Calculated properties

Calculations on B$_{24}$AuSi$_{7}$ in P1 (middle dopant pair) with DFT (r2SCAN) yield a minimum distance between the two gold atoms of 3.753 Å. With DFT (r2SCAN), we obtain for Mg$_{7}$AuC$_{12}$ in P1 (near configuration) a minimum distance between the two gold atoms of 3.131 Å. Calculations on Pt$_{16}$Au$_{2}$Ag$_{9}$ in C2/m (two widely spaced dopants) with DFT (r2SCAN) yield a minimum distance between the two gold atoms of 4.890 Å. Calculations on Co$_{13}$Au$_{2}$Ni$_{12}$ in Cm (near configuration) with DFT (r2SCAN) yield a minimum distance between the two gold atoms of 2.639 Å. With DFT (r2SCAN), we obtain for Mg4Pd9AuP4 in Cmmm (middle pair) a minimum distance between the two gold atoms of 4.048 Å. Calculations on Y$_{7}$AuO$_{12}$ in C2/c (two widely spaced dopants) with hybrid DFT (HSE06) yield a minimum distance between the two gold atoms of 5.274 Å. With DFT (r2SCAN), we obtain for Ag$_{11}$AuSn$_{4}$ in Pmmm (middle dopant pair) a minimum distance between the two gold atoms of 4.196 Å.